Computed values

tetragonal Mg$_2$Cd$_3$S$_2$Te$_3$ (space group No. 119) | DFT (PBEsol) | calculated band gap: 1.2 eV
trigonal Au$_7$In$_6$Sb$_2$ (space group No. 164), (0001) face, 18.7 Å film | hybrid DFT (HSE06) | calculated band gap: 0.0 eV